Pt6MoTi (P4/mmm, No. 123) / PET-OMat-S (machine-learned potential) / bulk modulus 233 GPa
RhPtZnSn (Pmmm) / HSE06 / bulk modulus 183 GPa
Tl2ThF6 (P-62m, No. 189) / SevenNet-l3i5 (machine-learned potential) / bulk modulus 43 GPa
AlCo2Ta (P4/mmm, No. 123) / PBEsol / bulk modulus 217 GPa